Simulation summary

At the HSE06 on r2SCAN geometries level, a Ga atom (bonded to 4 O; 3.12 Å from the defect) at interstitial H (charge -1; as H on metal; nearest metals In at 1.9 Å, Ga at 2.0 Å, Zn at 2.6 Å, Ga at 3.1 Å and Zn at 3.4 Å) in amorphous InGaZnO4 (remark: such values missed their lab check; a learned potential made the glass; usually not the lowest form at this charge) shows a quadrupole coupling C_Q of ⁷¹Ga of 23.4 MHz.